EAM (force field) gives FePt$_2$Ni(100) (space group I$\bar{4}$m2) (3.7 Å film) a surface energy σ of 2.7 J/m^2.